Calculated properties

Task: estimate the r2SCAN+rVV10 result for the etch step (*Ge)SiCl3 → *GeCl + SiCl2(g) (SiCl2 leaving) on Ge(111) with a single hydrogen atom chemisorbed on each first-layer germanium atom (periodic slab with a lateral area of 1.25 nm²) (remark: the saddle covers only part of the step; so low a frequency is only rough).
Answer: ν_imag(TS) (lower bound) 118 cm⁻¹

Q: What does r2SCAN+rVV10 give for the reaction O-Ta(NtBu)(NEtMe)2* + H2O → O-Ta(NtBu)(NEtMe)(OH)* + HNEtMe (co-reactant's ligand exchange; following O-H* + Ta(NtBu)(NEtMe)3 → O-Ta(NtBu)(NEtMe)2* + HNEtMe; the grafted Ta is bonded to one O of the surface) on α-cristobalite SiO2(101) with a single-silanol density of 4.9 nm⁻² (periodic cell with a 1.63 nm² cross section) (remark: the reference surface relaxed to a lower form)?
A: The lower bound for the imaginary frequency ν‡ at the saddle point is 273 cm⁻¹.

Q: What does r2SCAN+rVV10 give for the reaction Si-H* + ZrI4 → Si-ZrI3* + HI (ligand exchange on a hydrogen-ended surface) on H:Si(100)-2×1 with both atoms of every dimer singly terminated (periodic cell with a 1.18 nm² cross section) (remark: so low a frequency is only rough)?
A: The lower bound for the imaginary frequency ν‡ at the saddle point is 79 cm⁻¹.